Task: estimate the SOGGA result for TiAg2Al [Fm-3m].
Answer: bulk modulus 134 GPa

Q: What does PBEsol give for Sn2AuNi3Sb [Cm, no. 8] ((001) plane strained biaxially by +1%)?
A: The mean atomic volume is 17 Å3/atom.

Q: What does MS2 give for 1T-titanium diselenide (+0.75% strain applied along the [1-100] axis)?
A: The DOS within ~0.2 eV of E_F is 0.213 states/eV per atom and the Fermi-surface average of v_F is 3.154 10⁵ m/s.

Task: estimate the PBEsol result for ThZrTiO6 [Cm] (-0.8% uniaxial strain along [100]).
Answer: mean atomic volume 14 Å3/atom

Q: What does MS-B86bl give for hematite (ferric oxide)?
A: The net spin moment is 2.0 μB per atom.
In experiments on Fe2O3 (R-3c), the saturation moment per atom is 0.002 μB (α (hematite), in a saturating field, along perpendicular to [111], weak ferromagnetic moment of canted antiferromagnet).

Q: What does r²SCAN give for HgMgCa2Sb4 [I-4m2, no. 119] (at the lattice parameters of Ca2MgHgAs4)?
A: The average nearest-neighbour interatomic distance is 2.912 Å and the mean first-shell distance at the Sb site is 2.967 Å.

Task: estimate the MACE-MPA-0 (machine-learned potential) result for Zn5CdHgO7 [R3m, no. 160].
Answer: shear modulus (VRH average) 27.71 GPa, Hill Young's modulus E_H 76.74 GPa, C11 155.7 GPa, C12 81.69 GPa, C13 79.34 GPa and C33 213.4 GPa

Q: What does HSE06 give for L10 NiFe [P4/mmm] (+1.12% shear strain between [100] and [001])?
A: The calculated band gap is 0.0 eV.

Task: estimate the SOGGA result for cyclodecasulfur (S) [C2/c].
Answer: harmonic average of the effective mass of holes over crystal directions 1.851 m_e

Q: What does r2SCAN+SOC give for SnZnAg2Ba [Imm2, no. 44]?
A: The mean atomic volume is 25 Å3/atom.

Q: What does r²SCAN give for InRu4Zr5 [P4/mmm, no. 123]?
A: The C44 is 67.81 GPa, the isotropic Poisson ratio (VRH) is 0.307, the isotropic aggregate V_P is 5.284 km s⁻¹, the shear sound speed (polycrystalline) is 2.788 km s⁻¹ and the Debye temperature from elastic constants is 352.2 K.

Task: estimate the r²SCAN result for ZrSeTe [I2_12_12_1, no. 24].
Answer: median optical transition energy 3.830 eV

Q: What does r²SCAN give for TiSe (titanium monoselenide) [Pnma, no. 62]?
A: The formation enthalpy is -1.3 eV per atom.
As measured, TiSe (phase not stated) has a formation enthalpy of -222 kJ/mol (298.15 K, provisional value, uncertainty 42 kJ/mol, phase homogeneity range uncertain, calorimetry).

Task: estimate the PBEsol result for Cu2ZnGeTe4 [Fmm2].
Answer: calculated band gap 0.0 eV

Q: What does GW (G₀W₀@r2SCAN) give for C5H5BO4 [P21/c] (+2.4% biaxial strain in the (001) plane, other dimensions held)?
A: The calculated band gap is 5.5 eV.

Q: What does BLYP give for Sc5AsTe4 [Immm, no. 71]?
A: The mean atomic volume is 26 Å3/atom.

Task: estimate the r2SCAN+D4 result for GaInAg2O4 [P-3m1, no. 164].
Answer: formation enthalpy -1.3 eV per atom

Q: What does TASK give for KTaO3 (potassium tantalate) [Cmmm, no. 65]?
A: The calculated band gap is 3.3 eV.
Experimentally, KTaO3 (Pm-3m) has a band gap of 3.4 eV.

Task: estimate the PET-OMat-S (machine-learned potential) result for GaZr5Ge2 [I4/mcm, no. 140].
Answer: C44 20.45 GPa, isotropic Poisson ratio (VRH) 0.322, isotropic aggregate V_P 4.969 km s⁻¹, shear sound speed (polycrystalline) 2.545 km s⁻¹ and Debye temperature from elastic constants 313.6 K

Q: What does r²SCAN give for Ti2CrRh [P4/mmm]?
A: The calculated band gap is 0.0 eV.

Task: estimate the optPBE-vdW result for IrRuMoO6 [P-3m1, no. 164] (P-3m1-type order, 33% pairs of dissimilar atoms) (remark: not the ground state; doubtful: it includes the strain energy of another functional's geometry).
Answer: total-energy difference E − E(ordered P3m1) 2.303 meV/atom

Q: What does r²SCAN give for Ag2Hg5V [I4/mmm, no. 139]?
A: The crystal density is 13.12 g/cc, the average nearest-neighbour interatomic distance is 2.984 Å, the length of lattice vector a is 4.355 Å, the unit-cell parameter c is 16.94 Å and the mean Hg-site bond distance (CN = 12) is 3.056 Å.

Task: estimate the PBEsol result for GaMnGe [P4/nmm, no. 129] (ferromagnetically ordered).
Answer: mean atomic volume 15 Å3/atom

Q: What does PBEsol give for Al5Ni3 [Cmmm, no. 65]?
A: The calculated band gap is 0.0 eV.

Q: What does PBEsol give for BiSbSeTe2 [C2, no. 5]?
A: The mean atomic volume is 30 Å3/atom.

Q: What does r²SCAN give for Mn3AsCl2Br [Pm, no. 6] (remark: doubtful: the result may owe much to the strain of another method's geometry)?
A: The calculated band gap is 0.0 eV.

Q: What does LDA give for Pd4RuTa [F-43m, no. 216] (remark: doubtful: it includes the strain energy of another functional's geometry)?
A: The formation enthalpy is 0.2 eV per atom.

Q: What does r²SCAN give for Ga2NiCo2AuFe2 [P-4m2, no. 115] (remark: doubtful: it relaxed to a cell whose proportions differ from the given one's by over 8%)?
A: The formation enthalpy is -0.1 eV per atom.

Task: estimate the PBEsol result for Zn2Cu4MnMg [P4/mmm, no. 123] ((100) plane strained biaxially by -1.5%).
Answer: net spin moment 0.0 μB per atom

Q: What does EAM (force field) give for Ag2Co3Mo3 [Pmm2, no. 25]?
A: The wavenumber of the lowest-lying optical phonon at the Brillouin zone centre (negative if imaginary) is 59.98 cm-1.

Q: What does PET-MAD-S 1.6 (machine-learned potential) give for Pt3Zr2 [I4/mmm, no. 139] (remark: without LO-TO splitting)?
A: The ω_max(Γ) is 207 cm-1.

Q: What does rVV10 give for CO2 (carbon dioxide) [Cmce, no. 64] (at 0.5 GPa)?
A: The wavenumber of the lowest-lying optical phonon at the Brillouin zone centre (negative if imaginary) is 61.90 cm-1.